Rb2AgInCl6 (space group R-3) by r²SCAN+rVV10 → enthalpy of formation -1.70 eV atom⁻¹
OsZnSr2O6 double perovskite by r²SCAN → enthalpy of formation -2.15 eV atom⁻¹
rhombohedral Sc4MgCaS8 (space group R3m) by r²SCAN → enthalpy of formation -2.06 eV atom⁻¹
orthorhombic LiCsP2O6 (space group Fdd2) by r²SCAN → enthalpy of formation -2.47 eV atom⁻¹